DFT results

Within PBEsol, a (10-10) thin film of AlTaTi (thickness ≈ 8 Å, Cd substituted for the outermost Al) is found to have a density of states within about 0.2 eV of the Fermi energy of 0.974 states/eV per atom.

A (100) thin film of Bi2AuPtBa (thickness: approx. 10 Å, indexing: ordered cell) was studied in HSE12, where its density of states within about 0.2 eV of the Fermi energy equals 0.325 states/eV per atom.

Within r²SCAN, a (100) thin film of RhFe5 (~13 Å thick) is found to have a density of states within about 0.2 eV of the Fermi energy of 0.518 states/eV per atom, a spin polarization P close to the Fermi level of -50.12 % and a largest atomic spin magnetic moment of 3.169 Bohr magnetons.

Within PBEsol, the (100) surface plane of Rh5Ti (Cmmm, No. 65) (5.7-Å-thick slab) is found to have a density of states within about 0.2 eV of the Fermi energy of 1.475 states/eV per atom.

Within N12, RhYPO (P4/nmm, No. 129) is found to have a density of states within about 0.2 eV of the Fermi energy of 0.538 states/eV per atom.

Within PBEsol, the (100) surface plane of Ga2Mg3Ba (C2/m, No. 12) (7.7-Å-thick slab) is found to have a density of states within about 0.2 eV of the Fermi energy of 0.578 states/eV per atom.

The (11-20) surface plane of Ni2CoRu (R-3m, No. 166) (3.8-Å-thick slab) was studied in PBEsol, where its density of states within about 0.2 eV of the Fermi energy equals 1.666 states/eV per atom, its spin polarization P close to the Fermi level equals -52.33 % and its largest atomic spin magnetic moment equals 1.947 Bohr magnetons.

The (100) surface plane of AlGa4In (C2/m, No. 12) (13.5-Å-thick slab) was studied in PBEsol (remark: doubtful), where its density of states within about 0.2 eV of the Fermi energy equals 0.375 states/eV per atom.

Within TM, the (111) surface plane of Cd3Zr (Pm-3m, No. 221) (7.5-Å-thick slab) is found to have a density of states within about 0.2 eV of the Fermi energy of 1.035 states/eV per atom.

The (10-10) surface plane of Y3AsS2 (P-3m1, No. 164) (3.4-Å-thick slab) was studied in vdW-DF2 (remark: doubtful), where its density of states within about 0.2 eV of the Fermi energy equals 0.136 states/eV per atom.

The (11-20) surface plane of In2AuNiPd (P3m1, No. 156) (6.5-Å-thick slab) was studied in HSE06, where its density of states within about 0.2 eV of the Fermi energy equals 0.385 states/eV per atom.

Within r²SCAN+SOC, the (010) surface plane of GaCu2AgS4 (Pmn21, No. 31) (12.7-Å-thick slab) is found to have a density of states within about 0.2 eV of the Fermi energy of 0.736 states/eV per atom.

A (101) film of PdAuAl4 (about 14 Å thick ({111} on the underlying cubic axes), with Ga for the outermost Al) was studied in HSE06 (remark: doubtful), where its density of states within about 0.2 eV of the Fermi energy equals 0.381 states/eV per atom.

Within BEEF-vdW, ZnHf2Si (P21/m, No. 11) is found to have a density of states within about 0.2 eV of the Fermi energy of 0.546 states/eV per atom.

The (110) surface plane of GaInYLa (P4mm, No. 99) (13.0-Å-thick slab) was studied in r²SCAN, where its density of states within about 0.2 eV of the Fermi energy equals 0.689 states/eV per atom.

A (11-20) film of BaMgAu2 (about 14 Å thick (on the ordered crystal's own axes), with Ag for the outermost Au) was studied in PBEsol, where its density of states within about 0.2 eV of the Fermi energy equals 0.552 states/eV per atom.

The (100) surface plane of AlCoGe (P4/nmm, No. 129) (11.7-Å-thick slab) was studied in SOGGA, where its density of states within about 0.2 eV of the Fermi energy equals 0.563 states/eV per atom, its spin polarization P close to the Fermi level equals 2.67 % and its largest atomic spin magnetic moment equals 0.143 Bohr magnetons.

Co (P6/mmm, No. 191) was studied in TM, where its density of states within about 0.2 eV of the Fermi energy equals 0.649 states/eV per atom, its Fermi velocity averaged over the Fermi surface equals 3.801 10⁵ m/s, its spin polarization P close to the Fermi level equals -55.64 % and its largest atomic spin magnetic moment equals 1.711 Bohr magnetons. Experimentally, Co (phase not stated) has an ordered moment of 1.71 μB (for Co, spin moment, 3d plus 4s, neutron diffraction).

Within WC, the (100) surface of Ni2MnGa (I4/mmm) (5.6 Å film) is found to have a density of states within about 0.2 eV of the Fermi energy of 0.654 states/eV per atom, a spin polarization P close to the Fermi level of -33.78 % and a largest atomic spin magnetic moment of 4.131 Bohr magnetons.

Within rVV10, a sheet of Co2AsTe2 (P63/mmc) (1 layer) is found to have a density of states within about 0.2 eV of the Fermi energy of 0.613 states/eV per atom.

Within HSE06, the (11-20) surface of AuSn2Sb (R3m) (6.2 Å film) (remark: doubtful) is found to have a density of states within about 0.2 eV of the Fermi energy of 0.345 states/eV per atom.

Within r²SCAN, Au6Pd2Cr (C2/m, No. 12) (remark: not the ground state) is found to have a density of states within about 0.2 eV of the Fermi energy of 0.390 states/eV per atom, a spin polarization P close to the Fermi level of 24.34 % and a largest atomic spin magnetic moment of 3.834 Bohr magnetons.

RhMg2 (I4/mmm, No. 139) was studied in r²SCAN+rVV10, where its density of states within about 0.2 eV of the Fermi energy equals 0.307 states/eV per atom and its Fermi velocity averaged over the Fermi surface equals 7.741 10⁵ m/s.

Within HSE06, the (010) surface plane of Mo4V (C2/m, No. 12) (6.6-Å-thick slab) is found to have a density of states within about 0.2 eV of the Fermi energy of 0.772 states/eV per atom.

The (11-20) surface of Ru2RhCoAl4 (R3m) (8.3 Å film) was studied in WC, where its density of states within about 0.2 eV of the Fermi energy equals 0.797 states/eV per atom.

A two-dimensional structure of 1T-CoSe2 (2L) was studied in rVV10, where its density of states within about 0.2 eV of the Fermi energy equals 0.836 states/eV per atom.

Within r²SCAN+rVV10, a sheet of Ta2NiS4 (P-3m1) (1 layer) is found to have a density of states within about 0.2 eV of the Fermi energy of 0.363 states/eV per atom and a spin polarization P close to the Fermi level of -16.39 %.

The (100) surface of LaCo2P2 (P4/nmm) (4.0 Å film) was studied in r²SCAN (remark: doubtful), where its density of states within about 0.2 eV of the Fermi energy equals 0.514 states/eV per atom, its spin polarization P close to the Fermi level equals -7.40 % and its largest atomic spin magnetic moment equals 1.540 Bohr magnetons.

Within PBEsol, a (100) film of ZrAu2 (about 7 Å thick, with Ag for the outermost Au) is found to have a density of states within about 0.2 eV of the Fermi energy of 1.004 states/eV per atom.

Within HSE06, MoVPtSe6 (Cm, No. 8) is found to have a density of states within about 0.2 eV of the Fermi energy of 0.228 states/eV per atom.

ordered Ba1.5Ca0.5Mg (P4/mmm, No. 123) was studied in PBEsol, where its density of states within about 0.2 eV of the Fermi energy equals 1.116 states/eV per atom, its GH equals 10.02 GPa, its Hill Young's modulus EH equals 24.67 GPa, its second-order elastic constant C11 equals 23.98 GPa, its second-order elastic constant C12 equals 9.59 GPa and its second-order elastic constant C13 equals 12.69 GPa.

The (100) surface plane of V2GeO6 (C2/m, No. 12) (6.9-Å-thick slab) was studied in PBEsol, where its density of states within about 0.2 eV of the Fermi energy equals 0.485 states/eV per atom, its spin polarization P close to the Fermi level equals 99.88 % and its largest atomic spin magnetic moment equals 0.821 Bohr magnetons.